r²SCAN run on Ta4CoN2 in Cmcm, orthorhombic finished: net moment = 0.00 μB per atom
HSE run on ZnO (zinc(II) oxide) in Cmcm, orthorhombic finished: computed least direct gap = 2.83 eV [measured: ZnO (adamantine, P63mc): band gap 3.3 eV (300 K)]